First-principles data

Within G0W0@ωB97X-D3(BJ)//ωB97X-D3(BJ), gaseous GeH3(NiPr2) (name: (diisopropylamino)germane) is found to have a binding energy of occupied level 1 (counted from the highest, with levels of like energy grouped) of 8.1 eV, a binding energy of occupied level 2 (counted from the highest, with levels of like energy grouped) of 11.0 eV, a binding energy of occupied level 3 (counted from the highest, with levels of like energy grouped) of 11.8 eV, a binding energy of occupied level 4 (counted from the highest, with levels of like energy grouped) of 12.1 eV, a binding energy of occupied level 5 (counted from the highest, with levels of like energy grouped) of 12.1 eV and a binding energy of occupied level 6 (counted from the highest, with levels of like energy grouped) of 12.7 eV.